Calculated properties

Crystal; System; Theory; Remark; Energy difference ΔE (two hydroxyls minus intact molecule) [eV]
one added water molecule (whole or as two hydroxyls) in amorphous In-Ga oxide (In:Ga = 1:5); at a site beside a void where it rests at charge 0 as two hydroxyls, with O bonded to Ga at 1.92 Å, In at 2.15 Å, and O bonded to Ga at 1.95 Å, In at 2.18 Å; HISS; "a learned potential made the glass; not checked against measurements, and a related check on crystals missed; one site in one model; includes a lasting rearrangement of the glass"; -0.15
water molecule added to amorphous gallium–zinc oxide (Ga:Zn = 1:2), either intact or as two hydroxyl groups; at a site beside a void where it rests at charge 0 as two hydroxyls, with O bonded to Ga at 1.92 Å, Zn at 2.00 Å, Zn at 2.19 Å, and O bonded to Ga at 1.86 Å, Zn at 1.95 Å; hybrid DFT (HSE06); "a learned potential made the glass; not checked against measurements, and a related check on crystals missed; one site in one model"; -0.24